| Compound | Method | Remark | Rate constant k(25 °C) per path for descent of the step by the exchange mechanism [s⁻¹] | Rate constant k(100 °C) per path for descent of the step by the exchange mechanism [s⁻¹] | Rate constant k(250 °C) per path for descent of the step by the exchange mechanism [s⁻¹] | Rate constant k(400 °C) per path for descent of the step by the exchange mechanism [s⁻¹] |
|---|---|---|---|---|---|---|
| isolated Cu adatom at a close-packed step of the Cu(100) surface | transition-state theory on r²SCAN+rVV10 | this method missed its lab check on barriers; the prefactor is assumed, and may be tenfold off | 190 | 23000 | 5.1e+06 | 1e+08 |